Computed values

- K2AcLaO4 (space group P2/m): DFT (PBEsol) transverse speed of sound in a polycrystal 2.499 km/s, elastic Debye temperature 310.8 K
- BaCa$_2$O$_3$ (space group Immm, #71): DFT (PBEsol) transverse speed of sound in a polycrystal 2.899 km/s, elastic Debye temperature 378.7 K
- K$_2$Rb$_2$SeTe (space group R3m, #160): DFT (PBEsol) transverse speed of sound in a polycrystal 1.488 km/s, elastic Debye temperature 141.2 K
- CdAl$_2$GeSbAs$_3$ (space group Cm, #8): DFT (PBEsol) transverse speed of sound in a polycrystal 2.550 km/s, elastic Debye temperature 288.6 K
- Mo$_3$Mn$_3$Ir$_3$SiGe$_2$ (space group Imm2, #44): MACE-MPA-0 (machine-learned potential) transverse speed of sound in a polycrystal 2.763 km/s, elastic Debye temperature 383.2 K
- Nb$_4$MoWC$_2$N$_4$ (space group Cm, #8): PET-MAD-S 1.6 (machine-learned potential) transverse speed of sound in a polycrystal 4.416 km/s, elastic Debye temperature 657.5 K
- NaGaGeSe3S (space group P1): PET-OMAD-S (machine-learned potential) transverse speed of sound in a polycrystal 1.665 km/s, elastic Debye temperature 185.3 K
- ZnCd$_3$SSe$_2$Te (space group Amm2, #38): Stillinger-Weber (force field) transverse speed of sound in a polycrystal 2.299 km/s, elastic Debye temperature 254.4 K
- MgCu$_2$SiS$_2$TeSe (space group P1, #1): DFT (PBEsol) transverse speed of sound in a polycrystal 2.380 km/s, elastic Debye temperature 288.2 K
- Ga2Al5P4As3 (space group R3m): DFT (PBEsol) transverse speed of sound in a polycrystal 3.580 km/s, elastic Debye temperature 427.1 K
- Ba$_2$La$_2$O$_5$ (space group C2/m, #12): DFT (PBEsol) transverse speed of sound in a polycrystal 2.332 km/s, elastic Debye temperature 291.6 K
- Sr$_3$YSi$_4$ (space group Cm, #8): PET-OMAD-S (machine-learned potential) transverse speed of sound in a polycrystal 2.754 km/s, elastic Debye temperature 311.8 K